VGe (space group P2_13, no. 198) by DFT (r2SCAN) => DOS within ~0.2 eV of E_F 0.489 states/eV per atom